DFT results

## TaNbCo6 (Fm-3m), Zr substituting for Ta, 1 in 4
r2SCAN+rVV10 results
density of states N(E) averaged over approximately EF ± 0.4 eV: 0.871 states/eV per atom

## Ti5SiN8 (I-4, no. 82)
r2SCAN results
unit-cell edge length a: 7.008 Å
c-axis lattice parameter: 6.930 Å

## ordered Sc0.5Ga0.5N (P3m1, no. 156), (11-20) slab, 10.1 Å thin film
LDA results
electron affinity: 2.76 eV

## W2MoSi6 (C222, no. 21)
SevenNet-l3i5 (machine-learned potential) results
cell volume per atom: 13.6 Å³/atom

## ScInAlN3 (P3m1, no. 156), (11-20) slab, 4.7 Å thin film
PBEsol results
surface formation energy: 2.48 J/m2

## ordered PtGe0.375Si0.625 (Pm, no. 6), gallium-for-germanium substitution (GaGe) (next to 2 Ge and 6 Pt), substituted fraction x = 1/6
r2SCAN results
unit-cell edge length a: 5.669 Å
length of lattice vector b: 7.247 Å
c-axis lattice parameter: 6.058 Å
mean dopant–neighbour distance over the 8 closest atoms: 2.688 Å
relative change in volume per atom: -0.384 %

## Ga3As2N (Cmc21)
PBEsol results
cell volume per atom: 18.1 Å³/atom

## TiMoS2Se2 (P3m1, no. 156), neutral molybdenum vacancy (VMo) (next to 3 S and 3 Se), 36-atom supercell
GFN1-xTB (tight binding) results
remark: doubtful: it relaxed to a cell whose proportions differ from the given one's by over 8%
density of states N(E) averaged over approximately EF ± 0.4 eV: 0.691 states/eV per atom

## CuPt-ordered GaP0.5As0.5, (11-20) slab, 6.0 Å thin film
WC results
theoretical min. direct gap: 0.538 eV
expt.: GaP0.5As0.5 (alloy, F-43m): smallest direct gap = 2.04 eV (polycrystal, 1e+17 carriers per cm³, 300 K, electroreflectance)

## Pb4CdSTe4 (Cm, no. 8), neutral cadmium on the lead site (CdPb) (site 1 of 4), 30-atom host supercell, chemical potentials taken from the elemental phases
SCAN results
remark: doubtful: it includes the strain energy of another functional's geometry
E_f: 0.19 eV

## YScN2 (Cm, no. 8), neutral yttrium on the scandium site (YSc) (site 1 of 3), 36-atom host supercell, chemical potentials taken from the elemental phases
LDA results
remark: doubtful: it includes the strain energy of another functional's geometry
E_f: 0.39 eV

## ferroelectric orthorhombic hafnia, (100) slab, 7.8 Å thin film
PBE results
remark: doubtful: it includes the strain energy of another functional's geometry
surface formation energy: 1.26 J/m2

## InGa2As3 (P3m1, no. 156)
PBE results
unit-cell edge length a: 4.172 Å
c-axis lattice parameter: 10.24 Å

## AlInO3 (R3c, no. 161), (11-20) slab, 10.3 Å thin film
PBEsol results
electron affinity: 4.80 eV

## AgCoAl (I4mm, no. 107), (100) slab, 4.3 Å thin film
PBE results
remark: doubtful: it includes the strain energy of another functional's geometry
surface formation energy: 1.74 J/m2

## TiNbSi4 (Amm2, no. 38)
PET-MAD-S 1.6 (machine-learned potential) results
lowest Γ-point phonon frequency excluding acoustic modes (imaginary reported as negative): 155.0 cm^-1